Simulation summary

Within LDA+SOC, a (0001)-oriented surface of hexagonal close-packed elemental tin (10.7-Å-thick slab) is found to have a work function of 4.43 eV. Experiment gives Sn (A5, I41/amd) a work function of 4.31 eV (photoelectric).
Within HSEsol, a (11-20) film of SnYbZn (roughly 9 Å in thickness, outermost Sn sites occupied by Pb) is found to have a work function of 3.81 eV.
A (110)-oriented surface of tetragonal Mg₃Ni₄Ti [P4/mmm, No. 123] (8.4-Å-thick slab) was studied in PBEsol, where its work function equals 3.99 eV.
Within r²SCAN, the (110) surface of rutile MoO2 [P42/mnm] (6.5 Å film) is found to have a work function of 4.59 eV. Experiment gives MoO2 (P21/c) a work function of 5.9 eV (photoemission spectroscopy).